MS2 run on Ga5PAs4 (#44) finished: calculated band gap = 1.2 eV; vs experiment: GaP0.2As0.8 (alloy, F-43m): band gap 1.67 eV (polycrystal, 1e+17 carriers per cm³, 300 K, direct, electroreflectance)